{"compound": "the aqueous oxidation of the Si-Si bond of Si(SiH3)3-SiH3 (a cluster model of silicon) by ClO⁻", "system": "3 further explicit waters, etchant at 1 mol/L, multistep oxidation", "method": "PBE0-D3(BJ)/SMD//B3LYP-D4", "remark": "this method missed its lab check; no saddle was found, so a constrained structure stands in for it", "Gibbs energy of the first transition state relative to the separated reactants (Si-O forms, 25 °C) [kJ/mol]": 44.8}
{"compound": "polar orthorhombic (Pca21) Hf0.5Zr0.5O2 with Ba on 3.12% of the cation sites and Ta on 6.25% of the cation sites", "system": "zero external stress, one special quasi-random Zr15Hf14Ta2BaO64 cell, domain-wall-free switching with interchange of the spacer and polar layers", "method": "r2SCAN meta-GGA", "remark": "the same calculation in r2SCAN+rVV10 missed its lab check; real films switch at far lower fields", "intrinsic coercive field from the path's steepest slope (forward) [MV/cm]": 11.3, "intrinsic coercive field from the path's steepest slope (backward) [MV/cm]": 10.6}
{"compound": "cubic cadmium telluride", "system": "Sb_Cd defect, spin state with total moment 0 μB for defect charge +1 and 1 μB for defect charge 0", "method": "r2SCAN meta-GGA", "remark": "other motions may carry the capture; one vibration describes it poorly; from an extrapolated curve; such barriers missed their lab check, and real ones can be far lower", "Marcus capture barrier (hole capture at charge 0) [eV]": 0.06}
{"compound": "one vanadium atom on an unsupported hexagonal BN monolayer with a 21.8° tilt boundary of five- and seven-membered rings, with N-N bonds", "method": "HSE06+rVV10 on r²SCAN+rVV10 geometries", "remark": "the same calculation in r2SCAN+rVV10 missed its lab check", "binding energy (at its deepest site, against the free atom, positive if bound) [eV]": 2.34, "energy relative to the free atom (at the transition state for passing through) [eV]": 0.38, "energy relative to an adatom on the pristine sheet (at its deepest site) [eV]": -1.79, "energy relative to an adatom on the pristine sheet (at the transition state for passing through) [eV]": 0.93}
{"compound": "reaction AlH3(N(CH3)3)* → AlH3* + N(CH3)3* on Mo(110) precovered with 2.9 (CH3)3CN per nm²", "system": "periodic surface cell of 1.75 square nanometres", "method": "harmonic transition-state theory on rev-vdW-DF2", "remark": "this method missed its lab check on clean surfaces' barriers; only an estimate, as no saddle converged; may be too fast, as any rise to the separated fragments isn't counted", "log10 of the reaction probability per collision from the gas (300 °C, if the layer doesn't block it)": 0.0}
{"compound": "gas-phase ligand-exchange TS for TaHF4 + SiH4 → TaH2F3 + SiH3F", "system": "on the singlet surface", "method": "ωB97X-D3(BJ)", "Ta-F distance (breaking bond) [Å]": 2.10, "Ta-F Mayer bond order (breaking bond)": 0.46, "Si-H distance (breaking bond) [Å]": 1.72, "Si-H Mayer bond order (breaking bond)": 0.41, "Ta-H distance (forming bond) [Å]": 1.87, "Ta-H Mayer bond order (forming bond)": 0.53}
{"compound": "O interstitial near the o-Hf0.5Zr0.5O2(100)/a-SiO2 interface", "system": "3.0 Å into the orthorhombic Hf0.5Zr0.5O2 from interface 2, bonded to 1 Hf + 2 Zr at charge +1, bonded to 1 Hf + 2 Zr at charge -2", "method": "r2SCAN meta-GGA", "remark": "one site in one model; a metastable level in HSE06; the defect moves or rebonds away from this site; its depth differs with its charge; the same calculation in HSE06 missed its lab check", "transition level above valence band of orthorhombic Hf0.5Zr0.5O2 (0/-1) [eV]": 2.06, "transition level above valence band of orthorhombic Hf0.5Zr0.5O2 (-1/-2) [eV]": 1.10}
{"compound": "Al-Mo compound Al5Mo", "space_group": "R-3c", "system": "V_Mo–N_i pair", "method": "RPBE", "remark": "not checked against measurements; probably only metastable against splitting into two defects", "formation energy relative to that of N's most stable site (extreme Al-rich limit, where a native defect costs no energy) [eV]": 0.54, "formation energy relative to that of N's most stable site (extreme Mo-rich limit, where a native defect costs no energy) [eV]": 3.00, "formation energy relative to that of N's most stable site (chemical potentials midway between their two extremes) [eV]": 1.77}
{"compound": "Ti2CN", "space_group": "I41/amd", "system": "interstitial B, most stable site, B next to 1 N and 2 C and 1 Ti, B taken from α-rhombohedral B", "method": "PBEsol on rescaled r²SCAN geometries", "remark": "not checked against measurements", "solution energy (without zero-point energy) [eV]": 3.29}
{"compound": "diffusion of B along the (10-11)[1-210] symmetric tilt GB in hcp Ru", "method": "r2SCAN meta-GGA", "remark": "this method missed its lab check", "activation energy including any defect formation (along [1-210]) [eV]": 1.13, "activation energy including any defect formation (along [10-1-2]) [eV]": 2.10, "activation energy in the easiest direction minus the bulk's [eV]": -0.62, "activation energy in the easiest direction minus the bulk's, plus the segregation energy [eV]": -1.14}
{"compound": "NbN", "space_group": "P-6m2", "system": "Bi on N's site", "method": "optB86b-vdW on r²SCAN geometries", "remark": "not checked against measurements", "solution energy (against bulk Bi and N2) [eV]": 12.49}
{"compound": "bilayer of HfSSe (S-Hf-Se from the bottom) midway between AbC AcB and AbC BaC stacking", "system": "stacking written from the bottom layer up, anion sites capitalized", "method": "rev-vdW-DF2", "remark": "not checked against measurements", "electrostatic potential step (vacuum above minus below) [mV]": -33.1}
{"compound": "Ru-Al compound Ru2Al3", "space_group": "I4/mmm", "system": "vacancy-mediated migration of W, Ru-substitutional, in a pair with V_Ru, rich limits at Δμi = 0 or zero vacancy formation energy, whichever is reached first, without other compounds", "method": "PBEsol on r²SCAN geometries", "remark": "the same calculation in r2SCAN missed its lab check; an upper bound; diffusion in real samples may be far faster", "activation energy of diffusion with equilibrium vacancies (Ru-rich) [eV]": 5.48, "activation energy of diffusion with equilibrium vacancies (Al-rich) [eV]": 3.81}
{"compound": "gaseous TiCpCl2", "system": "name: dichloro(cyclopentadienyl)titanium", "method": "binary-encounter-Bethe (BEB) theory on G0W0 levels//ωB97X-D3(BJ)", "remark": "not checked against measurements", "electron-impact ionization rate coefficient (Maxwellian electrons, kT = 2 eV) [m³/s]": 6.1e-16, "electron-impact ionization rate coefficient (Maxwellian electrons, kT = 3 eV) [m³/s]": 5e-15, "electron-impact ionization rate coefficient (Maxwellian electrons, kT = 5 eV) [m³/s]": 3.2e-14, "electron-impact ionization rate coefficient (Maxwellian electrons, kT = 10 eV) [m³/s]": 1.6e-13}
{"compound": "Al2O3", "space_group": "R-3c", "system": "cleavage through a sheet of interstitial H in the (01-12) plane, corundum-type structure, 4.1 H per nm² or 1 per primitive cell of the plane, neutral cell, cut between atomic planes 1.35 Å apart, with O outermost on both sides, with H on the relaxed surface after cleaving", "method": "r2SCAN meta-GGA", "Bader charge of H [e]": 0.57, "shortest H-O distance [Å]": 0.990, "height of H above the outermost host atom [Å]": 0.66, "magnetic moment of H [μB]": 0.01}
{"compound": "hydroxylated bixbyite In2O3(111) substrate with 3.4 × 10¹⁴ bridging OH groups/cm²", "system": "C atom (in C12H33HfN4; bonded to 3 H and N; C-N 1.48 Å) of reacted Hf(NEtMe)4 (turned into C12H33HfN4 (with H from the slab, on O)), areal coverage of 0.56 per square nanometer", "method": "r²SCAN+rVV10", "remark": "other products may be lower", "bond length C-H [Å]": 1.09, "height above the adsorbate-free surface's top heavy atom [Å]": 2.9}